{"formula": "Si2N2O", "sg": "Cmc21", "case": "+2% uniaxial strain along [100], other dimensions held", "xc": "BLYP+D3", "computed smallest direct gap [eV]": 4.844}
{"formula": "Mg3ZnSi2O8", "sg": "Pmc21", "xc": "GGA-PBEsol", "formation energy [eV per atom]": -2.7}
{"formula": "Pb2ZrTiO6 (PZT 50/50)", "sg": "Pmm2", "xc": "r2SCAN meta-GGA", "computed smallest direct gap [eV]": 2.765}
{"formula": "CuPt-ordered InAlP2", "sg": "R3m", "xc": "GGA-PBE", "lowest optical phonon at the zone centre (negative if imaginary) [cm⁻¹]": 78.58, "mean electronic relative permittivity": 9.402}